First-principles data

According to r²SCAN with HSE06 band edges, N incorporated on the O sublattice in β-WO$_{3}$ [Pbcn] (crystallographic site 8d, x/a = 0.22, y/b = 0.49, z/c = 0.01) has a number of unpaired electrons per defect of charge +1 of 2 and a number of unpaired electrons per defect of charge -1 of 0.00.

At the r²SCAN with HSE06 band edges level, Cr incorporated on the Li sublattice in LiH [Fm$\bar{3}$m] shows a number of unpaired electrons per defect of charge +5 of 0.00, a number of unpaired electrons per defect of charge +4 of 1 and a number of unpaired electrons per defect of charge +2 of 3.

According to r²SCAN+rVV10 with HSE06 band edges, Mg incorporated on the In sublattice in BaIn$_{2}$Se$_{4}$ [Fddd] (Wyck. 32h, x/a = 0.09, y/b = 0.3, z/c = 0.25) (remark: further charges may be stable) has a number of unpaired electrons per defect of charge 0 of 1 and a number of unpaired electrons per defect of charge -1 of 0.00.

At the r²SCAN with HSE06 band edges level, an O monovacancy in YScO$_{2}$(O$_{2}$) [Cm] (2a (0.33, 0, 0.1)) shows a number of unpaired electrons per defect of charge 0 of 0.00, a number of unpaired electrons per defect of charge -1 of 1 and a number of unpaired electrons per defect of charge -2 of 0.00.